PBE0-D3(BJ)//ωB97X-D3(BJ) predicts that the reactant complex of the gas-phase abstraction Ru(dmpd)2 + H → Ru(CH3C(CH2)CHC(CH2)CH2)(dmpd) + H2 (doublet; dmpd: 2,4-dimethylpentadienyl) (remark: not checked against measurements) has a relative enthalpy at 298 K (vs. separated reactants) of -65.3 kJ/mol.
PW6B95-D3(BJ)//ωB97X-D3(BJ) predicts that the reactant complex of the gas-phase protolysis ScBr3 + HCl → ScBr2Cl + HBr (singlet) (remark: not checked against measurements) has a relative enthalpy at 298 K (vs. separated reactants) of -56.7 kJ/mol.
ωB97M-V//ωB97X-D3(BJ) gives the product complex of the gas-phase reaction Si(CH3)3(OCH3) + Si(NH2)4 → Si(CH3)3(NHSi(NH2)3) + CH3OH (singlet; second reactant: a molecular model of an amino group; surface modeled: silicon nitride) (remark: not checked against measurements) a relative enthalpy at 298 K (vs. separated reactants) of 6.7 kJ/mol.
PW6B95-D3(BJ)//ωB97X-D3(BJ) gives the reactant complex of the gas-phase abstraction Ru(PhEt)(chd) + OH → Ru(cyclo[CH2CHCHCHCHCH])(PhEt) + H2O (doublet; PhEt: ethylbenzene, chd: 1,3-cyclohexadiene) (remark: not checked against measurements) a relative enthalpy at 298 K (vs. separated reactants) of -141.8 kJ/mol.
ωB97M-V//ωB97X-D3(BJ) predicts that an intermediate formed when ScBr$_3$ undergoes gas-phase ligand exchange with BH$_3$ to yield ScHBr$_2$ and BH$_2$Br (total spin 0, having both the existing and the new bonds) (remark: not checked against measurements) has a relative enthalpy at 298 K (vs. separated reactants) of -114.1 kJ/mol.
PW6B95-D3(BJ)//ωB97X-D3(BJ) predicts that the product complex of the gas-phase ligand exchange Ir(acac)(CO)2 + AlCl3 → IrCl(CO)2 + Al(acac)Cl2 (singlet; acac: acetylacetonate) (remark: not checked against measurements) has a relative enthalpy at 298 K (vs. separated reactants) of -172.4 kJ/mol.
PW6B95-D3(BJ)//ωB97X-D3(BJ) predicts that the reactant complex of the gas-phase reaction Ru(C2H5)Cp(CO) + HOSiH2OSiH2OH → RuH(OSiH2OSiH2OH)(C2H5)Cp(CO) (singlet; second reactant: a molecular model of a pair of neighbouring silanols; surface modeled: silica) (remark: not checked against measurements) has a relative enthalpy at 298 K (vs. separated reactants) of -42.1 kJ/mol.
PBE0-D3(BJ)//ωB97X-D3(BJ) predicts that the product-side complex on the gas-phase ligand-exchange pathway from MoO$_2$I$_2$ + Si$_2$H$_6$ to MoH(O)$_2$I + SiH$_3$SiH$_2$I (spin multiplicity 1) (remark: not checked against measurements) has a relative enthalpy at 298 K (vs. separated reactants) of 35.0 kJ/mol.
PW6B95-D3(BJ)//ωB97X-D3(BJ) gives an intermediate of the gas-phase ligand exchange SiBr4 + AlH(CH3)2 → SiHBr3 + Al(CH3)2Br (singlet, with both the old and the new bonds) (remark: not checked against measurements) a relative enthalpy at 298 K (vs. separated reactants) of -22.7 kJ/mol.
ωB97M-V//ωB97X-D3(BJ) gives an intermediate minimum on the potential energy surface for the gas-phase ligand exchange Ga(CH₃)₃ + AlCl₃ → Ga(CH₃)₂Cl + Al(CH₃)Cl₂ (in the singlet state, with the new bonds and those yet to be cleaved) (remark: not checked against measurements) a relative enthalpy at 298 K (vs. separated reactants) of -98.3 kJ/mol.
ωB97M-V//ωB97X-D3(BJ) gives an intermediate local minimum on the potential energy surface of the gas-phase protolysis Rh(CH$_2$CHCH$_2$)(CO)$_2$ + HI → RhI(CO)$_2$ + CH$_3$CHCH$_2$ (S = 0, its only reacting bonds being the original Rh–C and the newly formed Rh–I) (remark: not checked against measurements) a relative enthalpy at 298 K (vs. separated reactants) of -36.2 kJ/mol.
r2SCAN-D4//ωB97X-D3(BJ) gives the product complex of the gas-phase abstraction SiHCl3 + NH2 → SiCl3 + NH3 (doublet) (remark: not checked against measurements) a relative enthalpy at 298 K (vs. separated reactants) of -101.2 kJ/mol.
PBE0-D3(BJ)//ωB97X-D3(BJ) gives the reactant complex (RC) for the insertion reaction TaF$_5$ + SiF$_2$ → Ta(SiF$_3$)F$_4$ in the gas phase (spin multiplicity 1) (remark: not checked against measurements) a relative enthalpy at 298 K (vs. separated reactants) of -54.7 kJ/mol.
PBE0-D3(BJ)//ωB97X-D3(BJ) gives the reactant complex of the gas-phase reaction Hf(N(CH3)2)3Cp + HOSiH2OSiH2OH → Hf(OSiH2OSiH2OH)(N(CH3)2)2Cp + HN(CH3)2 (singlet; second reactant: a molecular model of a pair of neighbouring silanols; surface modeled: silica) (remark: not checked against measurements) a relative enthalpy at 298 K (vs. separated reactants) of -61.3 kJ/mol.
r2SCAN-D4//ωB97X-D3(BJ) gives the pre-reaction complex of the gas-phase addition MoO$_2$I$_2$ + CH$_3$OH → MoO(CH$_3$O)(OH)I$_2$ (spin multiplicity 1) (remark: not checked against measurements) a relative enthalpy at 298 K (vs. separated reactants) of -37.6 kJ/mol.
r2SCAN-D4//ωB97X-D3(BJ) predicts that the reactant complex of the gas-phase insertion WCl5 + SiCl2 → W(SiCl3)Cl4 (doublet) (remark: not checked against measurements; strong spin-orbit coupling is left out) has a relative enthalpy at 298 K (vs. separated reactants) of -58.5 kJ/mol.
PBE0-D3(BJ)//ωB97X-D3(BJ) gives the reactant complex (RC) of HfCl$_4$(g) + Si(NH$_2$)$_4$(g) → Hf(NHSi(NH$_2$)$_3$)Cl$_3$(g) + HCl(g) (singlet; second reactant: a molecular model of an amino group; surface modeled: silicon nitride) (remark: not checked against measurements) a relative enthalpy at 298 K (vs. separated reactants) of -155.6 kJ/mol.
r2SCAN-D4//ωB97X-D3(BJ) predicts that the reactant complex of the gas-phase reaction HfCpCl3 + B(OH)(OSiH3)2 → Hf(OB(OSiH3)2)Cl3 + CpH (singlet; second reactant: a molecular model of boron's hydroxyl; surface modeled: silica) (remark: not checked against measurements) has a relative enthalpy at 298 K (vs. separated reactants) of -31.7 kJ/mol.
PW6B95-D3(BJ)//ωB97X-D3(BJ) predicts that the reactant complex of the gas-phase reaction Mo(CO)5 + B(OH)(OSiH3)2 → MoH(OB(OSiH3)2)(CO)5 (singlet; second reactant: a molecular model of boron's hydroxyl; surface modeled: silica) (remark: not checked against measurements) has a relative enthalpy at 298 K (vs. separated reactants) of -74.1 kJ/mol.
PBE0-D3(BJ)//ωB97X-D3(BJ) predicts that the product complex of the gas-phase abstraction WF6 + SiH3 → WF5 + SiH3F (doublet) (remark: not checked against measurements; strong spin-orbit coupling is left out) has a relative enthalpy at 298 K (vs. separated reactants) of -162.8 kJ/mol.
r2SCAN-D4//ωB97X-D3(BJ) predicts that an intermediate minimum on the potential energy surface for the gas-phase ligand exchange MoO₂I₂ + AlCl₃ → MoO₂ClI + AlCl₂I (in the singlet state, with the new bonds and those yet to be cleaved) (remark: not checked against measurements) has a relative enthalpy at 298 K (vs. separated reactants) of -33.4 kJ/mol.
ωB97M-V//ωB97X-D3(BJ) gives the reactant complex of the gas-phase reaction Mo(MeCp)(CO)2(NO) + Si(OH)(NH2)3 → Mo(OSi(NH2)3)(CO)2(NO) + MeCpH (singlet; second reactant: a molecular model of a silanol on nitride; surface modeled: silicon nitride; MeCpH: 1-methylcyclopentadiene) (remark: not checked against measurements) a relative enthalpy at 298 K (vs. separated reactants) of -28.9 kJ/mol.
ωB97M-V//ωB97X-D3(BJ) gives an intermediate of the gas-phase ligand exchange Pt(acac)2 + Si2H6 → PtH(acac) + CH3C(O)CHC(CH3)OSiH2SiH3 (singlet, whose only reacting bonds are the old Pt-O and the new Pt-H; acac: acetylacetonate) (remark: not checked against measurements) a relative enthalpy at 298 K (vs. separated reactants) of -43.3 kJ/mol.
PW6B95-D3(BJ)//ωB97X-D3(BJ) gives the product complex of the gas-phase ligand exchange Cu(acac)2 + SiH2Cl2 → CuH(acac) + SiHCl2OC(CH3)(CHC(CH3)(O)) (doublet; acac: acetylacetonate) (remark: not checked against measurements) a relative enthalpy at 298 K (vs. separated reactants) of -4.5 kJ/mol.